Computed values

We ran PBEsol on rescaled r2SCAN geometries on B migration by the interstitial mechanism in MoSi2 in I4/mmm (remark: not checked against measurements) and found that its activation energy for migration along [001] neglecting zero-point energy is 2.19 eV and its diffusion barrier along [001] with r2SCAN zero-point correction is 2.16 eV.
When interstitial F (F<sub>i</sub>) diffusion in Ti<sub>5</sub>Si<sub>3</sub> in No. 193 is calculated with RPBE on rescaled r2SCAN geometries (remark: not checked against measurements), the activation energy for migration along [001] neglecting zero-point energy is 1.57 eV and the diffusion barrier along [001] with r2SCAN zero-point correction is 1.58 eV.